Calculated properties

formula, system, method, remark, Bader charge of Ru (ground state) [e], "Bader charge of Ru (with the core hole, counting its charge) [e]"
pristine Ru(0001), "surface Ru atom (bonded to 9 Ru, and to 2 C of the adsorbate; level with the adsorbate-free surface's top heavy atom; one of 2 alike) beside the adsorbed product of the step aniline → NHPh* + H* (aniline dissociates at a bond to H), coverage 0.99 × 10¹⁴ cm⁻²", r²SCAN on r²SCAN+rVV10 geometries, the product may have lower forms, 0.09, -0.21